[revTPSS] SnSi2 [Imma], at 2 GPa: computed band-gap energy = 0.00 eV